DFT results

ordered Hf1.5Ti0.5CN [P4mm] by PET-OMAD-S (machine-learned potential) => K_0 244 GPa
RuTiCa2O6 [P4/mmm] by SevenNet-l3i5 (machine-learned potential) => atomic volume 11.9 Å³/atom
ordered Ni2Ge0.5Si0.5 [Pmn2_1] by PBEsol => enthalpy of formation -0.49 eV/atom
PtCoGeSi [P4mm] by PBEsol => mean magnitude of the group velocity on the Fermi surface 3.289 10⁵ m/s
VMgSbO6 [Cm] by PBE+U => calculated E_gap 2.01 eV
GeSiCSn [R3m], (11-20) slab, slab thickness = 5.6 Å by WC (remark: doubtful: it includes the strain energy of another functional's geometry) => surface energy per unit area 1.27 J/m2
BiNaSeS [I4_1md] by WC (remark: doubtful: the k-points may have missed a band edge, or a crossing of bands) => hole conductivity effective mass (directional harmonic mean) 0.150 m_0
omega-phase titanium, (10-10) slab, slab thickness = 10.6 Å by PBEsol (remark: doubtful: it includes the strain energy of another functional's geometry) => surface energy per unit area 2.57 J/m2; vs experiment: Ti (phase not stated): mean surface energy = 1.7 J/m² (high temperature, printed temperature unit doubtful)
SnZrBa2O6 [Fm-3m], neutral vacancy on the Ba sublattice, periodic cell with 40 atoms by PBE => average nearest-neighbor outward relaxation at the defect site 0.095 Å, maximum host-atom displacement Δr_max 0.095 Å
marcasite-type osmium diphosphide, (010) slab, slab thickness = 11.8 Å by r2SCAN => conduction band minimum below the vacuum level 4.81 eV
Mo3Ti2 [C2/m], (100) slab, slab thickness = 12.7 Å by PBE => density of states within about 0.2 eV of the Fermi energy 1.153 states/eV per atom
hexagonal Li3P [P63/mmc], (10-10) surface, 10.9 Å film by MACE-MPA-0+D3(BJ) (machine-learned potential) => surface energy per unit area 1.77 J/m2
fluorite-type cobalt disilicide [Fm-3m], (311) slab, slab thickness = 9.6 Å by PBEsol => density of states within about 0.2 eV of the Fermi energy 0.509 states/eV per atom
rock-salt silver chloride [Fm-3m], (001) slab, slab thickness = 10.9 Å by SevenNet-l3i5 (machine-learned potential) => surface energy per unit area 0.11 J/m2
ordered AlSb0.5As0.5 [P3m1] by PET-MAD-S 1.6 (machine-learned potential) => atomic volume 26.2 Å³/atom
TiWO4 [Imm2], (100) slab, slab thickness = 4.0 Å by r2SCAN => IP 4.63 eV